amorphous gallium-zinc oxide (1:1 Ga:Zn), O atom (bonded to 2 Ga and 1 Zn; 3.36 Å from the defect) at interstitial H (charge +1; as a hydroxyl; nearest metals Zn at 2.3 Å, Ga at 2.3 Å, Zn at 2.4 Å, Ga at 2.6 Å and Ga at 2.6 Å)
functional: r²SCAN
remark: such values missed their lab check; a learned potential made the glass
¹⁷O quadrupolar coupling constant C_Q: 4.67 MHz
EFG tensor asymmetry: 0.58

amorphous oxide with a metal composition of In:Ga:Zn = 5:1:6, O atom (bonded to 2 Ga and 1 Zn at 1.81 to 1.95 Å), defect-free, quenched sample 7
functional: r²SCAN
remark: such values missed their lab check; a learned potential made the glass
¹⁷O quadrupolar coupling constant C_Q: 5.42 MHz
EFG tensor asymmetry: 0.73

a-Ga₂O₃, O atom (bonded to 3 Ga; 3.68 Å from the defect) at an O vacancy (charge +2; the missing O was bonded to 3 Ga; nearest metals Ga at 1.4 Å, Ga at 2.0 Å, Ga at 2.3 Å, Ga at 2.7 Å and Ga at 3.3 Å)
functional: HSE06 on r2SCAN geometries
remark: such values missed their lab check; a learned potential made the glass
¹⁷O quadrupolar coupling constant C_Q: 5.78 MHz

amorphous In-Ga-Zn oxide (In:Ga:Zn = 2:1:3), O atom (bonded to 2 In, 1 Ga and 1 Zn; 2.84 Å from the defect) at an O vacancy holding one H (charge -1; as H on metal; the missing O was bonded to 3 In; nearest metals In at 2.1 Å, In at 2.6 Å, In at 2.6 Å, Ga at 2.6 Å and Ga at 3.1 Å)
functional: r²SCAN
remark: such values missed their lab check; a learned potential made the glass; the structure isn't a minimum in HSE06; it may ionize in a larger cell; metals trap two of the electrons, and in HSE06 such forms are almost never as stable as charge +1; the sign means little, as η is near 1
¹⁷O quadrupolar coupling constant C_Q: 1.27 MHz
EFG tensor asymmetry: 0.93

amorphous In-Ga oxide (In:Ga = 2:1), O atom (bonded to 2 In and 2 Ga; 2.58 Å from the defect) at an O vacancy holding one H (charge -1; as H on metal; the missing O was bonded to 4 In; nearest metals In at 2.1 Å, In at 2.2 Å, In at 2.3 Å, In at 2.4 Å and Ga at 2.7 Å)
functional: HSE06 on r2SCAN geometries
remark: such values missed their lab check; a learned potential made the glass; it may ionize in a larger cell; metals trap two of the electrons, and in HSE06 such forms are almost never as stable as charge +1
¹⁷O quadrupolar coupling constant C_Q: 3.56 MHz

amorphous oxide with a metal composition of In:Ga:Zn = 1:2:1, O atom (bonded to 3 Ga; 3.23 Å from the defect) at interstitial H (charge -1; as a hydroxyl; nearest metals Ga at 2.5 Å, In at 2.7 Å, In at 3.0 Å, Ga at 3.1 Å and Zn at 3.1 Å)
functional: HSE06 on r2SCAN geometries
remark: such values missed their lab check; a learned potential made the glass; it may ionize in a larger cell; metals trap two of the electrons, and in HSE06 such forms are almost never as stable as charge +1
¹⁷O quadrupolar coupling constant C_Q: 5.01 MHz

amorphous oxide with a metal composition of In:Ga:Zn = 1:3:6, O atom (bonded to 2 Ga and 1 Zn; 3.44 Å from the defect) at interstitial H (charge -1; as H on metal; nearest metals Zn at 1.7 Å, Zn at 1.7 Å, Ga at 2.9 Å, Zn at 3.1 Å and Ga at 3.4 Å)
functional: LAK on r2SCAN geometries
remark: such values missed their lab check; a learned potential made the glass; usually not the lowest form at this charge
¹⁷O quadrupolar coupling constant C_Q: 4.99 MHz

amorphous oxide with a metal composition of In:Ga:Zn = 2:1:2, O atom (bonded to 1 In and 2 Zn; 3.91 Å from the defect) at an O vacancy holding one H (charge -1; as H on metal; the missing O was bonded to 1 In, 1 Ga and 1 Zn; nearest metals Ga at 1.5 Å, Zn at 1.9 Å, In at 2.0 Å, Zn at 3.4 Å and Zn at 3.7 Å)
functional: HSE06 on r2SCAN geometries
remark: such values missed their lab check; a learned potential made the glass; it may ionize in a larger cell; metals trap two of the electrons, and in HSE06 such forms are almost never as stable as charge +1
¹⁷O quadrupolar coupling constant C_Q: 4.06 MHz

amorphous In-Ga-Zn oxide (In:Ga:Zn = 3:2:1), O atom (bonded to 3 In and 1 Ga; 2.95 Å from the defect) at an O vacancy holding two H (charge 0; as two H on metals; the missing O was bonded to 2 In and 1 Ga; nearest metals Ga at 2.0 Å, In at 2.0 Å, In at 2.2 Å, Ga at 3.2 Å and Ga at 3.4 Å)
functional: HSE06 on r2SCAN geometries
remark: such values missed their lab check; a learned potential made the glass
¹⁷O quadrupolar coupling constant C_Q: 3.64 MHz

amorphous gallium-zinc oxide (5:1 Ga:Zn), O atom (bonded to 1 Ga and 2 Zn at 1.82 to 1.94 Å), defect-free, quenched sample 6
functional: r²SCAN
remark: such values missed their lab check; a learned potential made the glass
¹⁷O quadrupolar coupling constant C_Q: 4.94 MHz
EFG tensor asymmetry: 0.74

amorphous In-Ga-Zn oxide (In:Ga:Zn = 1:3:2), O atom (bonded to 1 In and 2 Ga at 1.79 to 2.17 Å), defect-free, quenched sample 8
functional: r²SCAN
remark: such values missed their lab check; a learned potential made the glass; the sign means little, as η is near 1
¹⁷O quadrupolar coupling constant C_Q: -5.45 MHz
EFG tensor asymmetry: 0.94

amorphous indium-zinc oxide (5:1 In:Zn), O atom (neighbours In at 2.08 Å (which has 5 O), In at 2.09 Å (5 O), Zn at 2.18 Å (5 O), In at 2.38 Å (5 O); 1.88 Å from the defect) at an O vacancy (charge +2; the missing O was bonded to 2 In and 1 Zn; nearest metals Zn at 2.3 Å, In at 2.3 Å, In at 2.5 Å, Zn at 3.0 Å and Zn at 3.1 Å)
functional: LAK on r2SCAN geometries
remark: such values missed their lab check; a learned potential made the glass; the sign means little, as η is near 1
¹⁷O quadrupolar coupling constant C_Q: 3.25 MHz
EFG tensor asymmetry: 0.91

amorphous indium-zinc oxide (2:1 In:Zn), O atom (bonded to 3 In and 1 Zn; 3.91 Å from the defect) at an O vacancy (charge +2; the missing O was bonded to 2 In and 1 Zn; nearest metals In at 2.1 Å, Zn at 2.4 Å, In at 3.0 Å, Zn at 3.0 Å and In at 3.2 Å)
functional: r²SCAN
remark: such values missed their lab check; a learned potential made the glass; includes a lasting rearrangement of the glass
¹⁷O quadrupolar coupling constant C_Q: 1.96 MHz
EFG tensor asymmetry: 0.39

amorphous oxide with a metal composition of In:Ga:Zn = 4:2:3, O atom (bonded to 2 In, 1 Ga and 1 Zn; to 2 In and 1 Ga without the defect; 3.13 Å from the defect) at an O vacancy holding two H (charge 0; as two H on metals; the missing O was bonded to 1 In, 1 Ga and 2 Zn; nearest metals Ga at 1.6 Å, Zn at 1.9 Å, In at 2.5 Å, Zn at 2.7 Å and Zn at 3.4 Å)
functional: HSE06 on r2SCAN geometries
remark: such values missed their lab check; a learned potential made the glass
¹⁷O quadrupolar coupling constant C_Q: 2.69 MHz

amorphous oxide with a metal composition of In:Ga:Zn = 2:1:1, O atom (bonded to 2 In and 2 Zn; 3.39 Å from the defect) at an O vacancy with one H 3.1 Å away (charge -1; as H on metal; the missing O was bonded to 1 Ga and 2 Zn; the metals nearest to the vacant site are Zn at 1.6 Å, Ga at 1.6 Å, Zn at 2.2 Å, Zn at 2.6 Å and In at 3.3 Å)
functional: HSE06 on r2SCAN geometries
remark: such values missed their lab check; a learned potential made the glass; the structure isn't a minimum in HSE06; it may ionize in a larger cell; metals trap two of the electrons, and in HSE06 such forms are almost never as stable as charge +1
¹⁷O quadrupolar coupling constant C_Q: 2.05 MHz

amorphous indium-gallium oxide (1:2 In:Ga), O atom (bonded to 1 In and 2 Ga; 3.62 Å from the defect) at an O vacancy holding two H (charge +2; as one H on metal and a hydroxyl; the missing O was bonded to 1 In and 2 Ga; nearest metals Ga at 1.9 Å, In at 2.2 Å, Ga at 2.5 Å, Ga at 2.8 Å and Ga at 3.6 Å)
functional: r²SCAN
remark: such values missed their lab check; a learned potential made the glass
¹⁷O quadrupolar coupling constant C_Q: 4.74 MHz
EFG tensor asymmetry: 0.56

amorphous oxide with a metal composition of In:Ga:Zn = 1:4:1, O atom (bonded to 1 In and 2 Ga; 3.28 Å from the defect) at an O vacancy (charge 0; the missing O was bonded to 2 Ga and 1 Zn; nearest metals Ga at 1.6 Å, Zn at 1.7 Å, Ga at 2.2 Å, Ga at 2.6 Å and In at 3.3 Å)
functional: LAK on r2SCAN geometries
remark: such values missed their lab check; a learned potential made the glass
¹⁷O quadrupolar coupling constant C_Q: 4.05 MHz

amorphous indium-zinc oxide (1:1 In:Zn), O atom (bonded to 2 In and 1 Zn; 3.55 Å from the defect) at an O vacancy with one H 4.1 Å away (charge -1; as H on metal; the missing O was bonded to 2 In and 2 Zn; the metals nearest to the vacant site are Zn at 1.6 Å, In at 1.8 Å, In at 2.5 Å, In at 3.1 Å and Zn at 3.3 Å)
functional: HSE06 on r2SCAN geometries
remark: such values missed their lab check; a learned potential made the glass; metals trap two of the electrons, and in HSE06 such forms are almost never as stable as charge +1
¹⁷O quadrupolar coupling constant C_Q: 4.61 MHz

amorphous indium-gallium oxide (1:1 In:Ga), O atom (bonded to 4 In at 2.11 to 2.33 Å), defect-free, quenched sample 8
functional: r²SCAN
remark: such values missed their lab check; a learned potential made the glass
¹⁷O quadrupolar coupling constant C_Q: -1.62 MHz
EFG tensor asymmetry: 0.71

amorphous gallium-zinc oxide (2:1 Ga:Zn), O atom (bonded to 3 Ga; 3.32 Å from the defect) at an O vacancy holding one H (charge +1; as H on metal; the missing O was bonded to 2 Ga and 2 Zn; nearest metals Ga at 2.2 Å, Zn at 2.4 Å, Ga at 2.4 Å, Zn at 2.6 Å and Ga at 3.5 Å)
functional: LAK on r2SCAN geometries
remark: such values missed their lab check; a learned potential made the glass
¹⁷O quadrupolar coupling constant C_Q: 5.26 MHz

amorphous gallium-zinc oxide (1:2 Ga:Zn), O atom (bonded to 1 Ga and 3 Zn; 2.98 Å from the defect) at an O vacancy holding one H (charge +1; as H on metal; the missing O was bonded to 4 Zn; nearest metals Zn at 1.7 Å, Zn at 1.9 Å, Zn at 2.1 Å, Zn at 2.4 Å and Zn at 3.4 Å)
functional: r²SCAN
remark: such values missed their lab check; a learned potential made the glass
¹⁷O quadrupolar coupling constant C_Q: -2.45 MHz
EFG tensor asymmetry: 0.65

amorphous gallium-zinc oxide (1:5 Ga:Zn), O atom (bonded to 4 Zn at 1.95 to 2.09 Å), defect-free, quenched sample 3
functional: HSE06 on r2SCAN geometries
remark: such values missed their lab check; a learned potential made the glass
¹⁷O quadrupolar coupling constant C_Q: 3.14 MHz

amorphous indium-zinc oxide (1:2 In:Zn), O atom (bonded to 3 In and 1 Zn; 3.80 Å from the defect) at an O vacancy holding one H (charge +1; as H on metal; the missing O was bonded to 4 Zn; nearest metals Zn at 1.8 Å, Zn at 1.8 Å, Zn at 2.0 Å, Zn at 2.4 Å and Zn at 3.1 Å)
functional: LAK on r2SCAN geometries
remark: such values missed their lab check; a learned potential made the glass
¹⁷O quadrupolar coupling constant C_Q: 2.62 MHz

amorphous indium-gallium oxide (1:5 In:Ga), O atom (bonded to 1 In and 2 Ga; 2.67 Å from the defect) (the higher in coupling of 2 such) at interstitial H (charge +1; as a hydroxyl; nearest metals Ga at 2.4 Å, Ga at 2.5 Å, In at 2.5 Å, Ga at 2.7 Å and Ga at 3.3 Å)
functional: HSE06 on r2SCAN geometries
remark: such values missed their lab check; a learned potential made the glass
¹⁷O quadrupolar coupling constant C_Q: 6.81 MHz

amorphous oxide with a metal composition of In:Ga:Zn = 10:1:1, O atom (bonded to 3 In and 1 Zn; 2.77 Å from the defect) at interstitial H (charge -1; as H on metal; nearest metals In at 1.8 Å, Zn at 2.2 Å, In at 2.8 Å, In at 3.2 Å and In at 3.2 Å)
functional: HSE06 on r2SCAN geometries
remark: such values missed their lab check; a learned potential made the glass; usually not the lowest form at this charge; includes a lasting rearrangement of the glass
¹⁷O quadrupolar coupling constant C_Q: 2.56 MHz

amorphous indium-zinc oxide (1:3 In:Zn), O atom (bonded to 4 Zn at 1.94 to 2.10 Å), defect-free, quenched sample 6
functional: HSE06 on r2SCAN geometries
remark: such values missed their lab check; a learned potential made the glass
¹⁷O quadrupolar coupling constant C_Q: 2.41 MHz

amorphous indium-gallium oxide (3:1 In:Ga), O atom (bonded to 2 In and 2 Ga at 1.91 to 2.24 Å), defect-free, quenched sample 5
functional: r²SCAN
remark: such values missed their lab check; a learned potential made the glass
¹⁷O quadrupolar coupling constant C_Q: -3.17 MHz
EFG tensor asymmetry: 0.67

amorphous In-Ga-Zn oxide (In:Ga:Zn = 3:1:1), O atom (bonded to 3 In; 2.64 Å from the defect) at interstitial H (charge -1; as a hydroxyl; nearest metals In at 2.6 Å, Zn at 2.8 Å, In at 2.8 Å, In at 2.9 Å and In at 3.0 Å)
functional: LAK on r2SCAN geometries
remark: such values missed their lab check; a learned potential made the glass; it may ionize in a larger cell; metals trap two of the electrons, and in HSE06 such forms are almost never as stable as charge +1; includes a lasting rearrangement of the glass
¹⁷O quadrupolar coupling constant C_Q: 5.42 MHz

amorphous oxide with a metal composition of In:Ga:Zn = 3:1:2, O atom (bonded to 1 Ga and 3 Zn; 3.26 Å from the defect) at interstitial H (charge -1; as a hydroxyl; nearest metals Ga at 2.6 Å, In at 2.7 Å, In at 2.7 Å, Zn at 2.8 Å and Zn at 2.8 Å)
functional: LAK on r2SCAN geometries
remark: such values missed their lab check; a learned potential made the glass; metals trap two of the electrons, and in HSE06 such forms are almost never as stable as charge +1; includes a lasting rearrangement of the glass
¹⁷O quadrupolar coupling constant C_Q: -3.28 MHz

amorphous InGaZnO4 of low density (5.53 g/cm³), O atom (bonded to 2 Ga and 1 Zn; 3.47 Å from the defect) at interstitial H (charge +1; as a hydroxyl; nearest metals In at 2.7 Å, In at 2.8 Å, In at 3.0 Å, Ga at 3.2 Å and Ga at 3.3 Å)
functional: HSE06 on r2SCAN geometries
remark: such values missed their lab check; a learned potential made the glass; includes a lasting rearrangement of the glass
¹⁷O quadrupolar coupling constant C_Q: 5.78 MHz

amorphous oxide with a metal composition of In:Ga:Zn = 2:3:1, O atom (bonded to 2 In and 1 Ga; 3.16 Å from the defect) at an O vacancy (charge 0; the missing O was bonded to 1 In, 2 Ga and 1 Zn; nearest metals In at 1.6 Å, Ga at 1.7 Å, Ga at 2.3 Å, Zn at 2.8 Å and Ga at 3.4 Å)
functional: LAK on r2SCAN geometries
remark: such values missed their lab check; a learned potential made the glass
¹⁷O quadrupolar coupling constant C_Q: 4.26 MHz

amorphous oxide with a metal composition of In:Ga:Zn = 1:1:2, O atom (bonded to 2 In and 1 Zn; 3.42 Å from the defect) at interstitial H (charge -1; as H on metal; nearest metals Zn at 1.7 Å, In at 2.0 Å, In at 2.8 Å, Zn at 3.1 Å and Ga at 3.4 Å)
functional: r²SCAN
remark: such values missed their lab check; a learned potential made the glass; usually not the lowest form at this charge
¹⁷O quadrupolar coupling constant C_Q: -2.32 MHz
EFG tensor asymmetry: 0.79